At the r2SCAN level, Sb5 Sc4 Ti1 (I4/mmm, tetragonal) shows a mean Bader basin volume (Sc) of 12.1 Å³, a mean Bader basin volume (Ti) of 12.9 Å³ and a mean Bader basin volume (Sb) of 37.1 Å³.